First-principles data

crystal & system & functional & remark & mixing energy relative to isostructural Sn3Se4S2 and Sn3S2O4 sheets [meV atom⁻¹] \\
\hline
Sn3SeS2O3 & nanosheet & HSE03 & doubtful: it includes the strain energy of another functional's geometry & 48.92 \\